{"compound": "Pt₃SSeTe₄", "space_group": "R3, No. 146", "method": "r²SCAN+D3(BJ)", "density [g/cm³]": 9.657, "mean distance to the nearest neighbour [Å]": 2.576, "lattice constant a [Å]": 6.777, "lattice constant c [Å]": 15.65, "mean distance from Se to its 3 nearest neighbours [Å]": 2.588, "mean distance from Te to its 3 nearest neighbours [Å]": 2.664}